With HISS, we obtain for Zn on Al's site near the interface of amorphous Al2O3 on amorphous In3GaZn2O8 (0.3 Å into the amorphous In3GaZn2O8 from interface 1, at a site bonded to 5 O) (remark: one site in one model; a metastable level in HSE06; involves a charge at which the stack's own anions bond to each other; not converged with the cell's size; the same calculation in HSE06 missed its lab check) a defect level (+1/0) above E_V of a-In₃GaZn₂O₈ of 1.48 eV.

With HISS, we obtain for interstitial O near the interface of amorphous HfO2 on amorphous In3GaZn2O8 (0.5 Å into the amorphous In3GaZn2O8 from interface 2, bonded to 1 Hf + 1 O + 2 Zn at charge 0, bonded to 2 Hf + 1 Zn at charge -2) (remark: one site in one model; a metastable level in HSE06; the glass itself may hold the carrier; includes a wider rearrangement of the stack; the defect moves or rebonds away from this site; the same calculation in HSE06 missed its lab check) a defect level (0/-1) above E_V of a-In₃GaZn₂O₈ of 2.74 eV.